## K2CsAs (Fm-3m, #225)
r2SCAN results
computed smallest direct gap: 1.478 eV

## Mo2Ru3Ni (P-6m2)
HSE06 results
density of states within about 0.2 eV of the Fermi level: 0.587 states/eV per atom
spin polarisation near the Fermi level: 1.36 %
shear modulus (Hill average): 107.8 GPa
Young's modulus (Hill average): 284.0 GPa
elastic constant C11: 439.4 GPa
elastic constant C12: 212.0 GPa

## Al2Mg2Te4Se (P-3m1, #164), uniaxial [1-100] strain of +0.5%
r2SCAN+rVV10 results
computed smallest direct gap: 1.442 eV

## BaTeSe2 (P4mm, #99)
WC results
lowest optical phonon at the zone centre (negative if imaginary): 43.13 cm⁻¹

## Hg3CdSSe3 (Pm, #6)
r2SCAN+rVV10 results
formation energy: -0.34 eV per atom

## Sn2Pb2MgTe5 (Imm2, #44)
LAK results
computed smallest direct gap: 0.825 eV

## BAl2InN3P (Amm2, #38)
r2SCAN+rVV10 results
energy of mixing from BAl3N3P and BIn3N3P in the Amm2 structure: -18.67 meV/atom

## Sc4InGa (Amm2)
LAK results
density of states within about 0.4 eV of the Fermi level: 1.065 states/eV per atom

## ZrSi2 (Cmcm, #63), uniaxial [100] strain of -1.5%
PBEsol results
density of states within about 0.2 eV of the Fermi level: 0.219 states/eV per atom
energy relative to the unstrained cell: 2.358 meV/atom
uniaxial stress, positive in tension: -3.092 GPa

## AlAgNiZr (P-6m2, #187)
r2SCAN results
resistivity at 300 K: 49.5 μΩ cm

## As4Se2S (R-3m, #166), at p = 1.5 GPa
LDA results
volume: 20.2 Å³ per atom

## In4AuCuSc6 (I4/mmm, #139), +3% biaxial (001) strain at constant perpendicular cell length
MACE-MPA-0 (machine-learned potential) results
energy relative to the unstrained cell: 14.48 meV/atom
mean in-plane stress, positive in tension: 3.419 GPa

## InTl2Rb3O6 (C2/m, #12)
PBEsol results
bulk modulus: 85 GPa

## MgCd2S3 (P6_3mc, #186)
WC results
remark: doubtful: it includes the strain energy of another functional's geometry
formation energy: -0.90 eV per atom

## Ga2Co2La (I4/mmm, #139)
r2SCAN results
density of states within about 0.2 eV of the Fermi level: 0.467 states/eV per atom

## In2Ni6C (Fm-3m, #225)
r2SCAN results
electron-phonon coupling constant λ: 0.277
electrons' mean free path at 300 K: 6.136 nm

## LiTiRuBi (F-43m), on the lattice of LiTiRuSb
HSE06 results
computed smallest direct gap: 1.989 eV

## In2Te (Cmcm, #63), +1% equibiaxial strain in (100)
PBEsol results
remark: without LO-TO splitting
highest zone-center phonon frequency: 112 cm⁻¹

## Zn2As2O7 (C2/c, #15)
r2SCAN results
lowest optical phonon at the zone centre (negative if imaginary): 78.62 cm⁻¹
mean electronic relative permittivity: 3.365
long-wavelength refractive index (mean over directions): 1.834

## AuK2Br2Cl2 (Cmmm, #65), -1.5% equibiaxial strain in (001)
HSE06 results
volume: 32.2 Å³ per atom

## CdI2-type HfSe2, shear strain of +3.6% between the [1-100] and [11-20] directions
vdW-DF3-opt1 results
energy relative to the unstrained cell: 4.813 meV/atom
shear stress: 1.733 GPa

## AlGaBa2 (R3m, #160)
r2SCAN results
volume: 40.6 Å³ per atom

## GaHg3Sr (I4mm, #107)
r2SCAN results
lowest optical phonon at the zone centre (negative if imaginary): 23.06 cm⁻¹

## SnHfO4 (Pmn2_1, #31)
r2SCAN results
static dielectric constant: 22.2